DFT results

Ti₂Y₂Si₃ (Pnma) was studied in DFT (r2SCAN), where its formation energy equals -0.81 eV per atom.

Ir₂BaO₅ (P2₁/c) was studied in DFT (r2SCAN), where its formation energy equals -1.43 eV per atom.